r2SCAN predicts that VNi15Cu4 (P4/mmm) has a volume magnetization μ_0M of 0.35 T and an electron spin polarisation at ε_F of -56 %. r2SCAN gives Pd (R-3m, rhombohedral) a volume magnetization μ_0M of 0.33 T and an electron spin polarisation at ε_F of -81 %. r2SCAN+rVV10 predicts that La8ZnBi5 (I-4, tetragonal) has a volume magnetization μ_0M of 0.040 T and an electron spin polarisation at ε_F of 17 %. r2SCAN predicts that WFe2Ni (P4/mmm, tetragonal) has a volume magnetization μ_0M of 0.50 T and an electron spin polarisation at ε_F of -58 %. r2SCAN+rVV10 gives Ba3EuBr8 (I4/mmm, tetragonal) a volume magnetization μ_0M of 0.19 T. r2SCAN+rVV10 predicts that Cs2NaYbI6 (Fm-3m) has a volume magnetization μ_0M of 0.025 T and an electron spin polarisation at ε_F of -61 %. r2SCAN+U predicts that Zn3Ni5Fe16O32 (P1, triclinic) has a volume magnetization μ_0M of 0.79 T. r2SCAN+rVV10 gives Gd2CoSiI2 (P3m1, trigonal) a volume magnetization μ_0M of 0.98 T and an electron spin polarisation at ε_F of 46 %.